Computed values

1. manganese orthogermanate (Mn<sub>2</sub>GeO<sub>4</sub>) (No. 62): r2SCAN formation energy -1.90 eV atom⁻¹
2. orthorhombic CsDyZnSe3 (Cmcm): r2SCAN+rVV10 formation energy -1.67 eV atom⁻¹
3. Nb<sub>7</sub>B<sub>4</sub>C<sub>4</sub> (No. 71): r2SCAN formation energy -0.76 eV atom⁻¹
4. thorium ruthenium phosphide (ThRu<sub>2</sub>P<sub>2</sub>) (No. 62): r2SCAN+rVV10 formation energy -1.15 eV atom⁻¹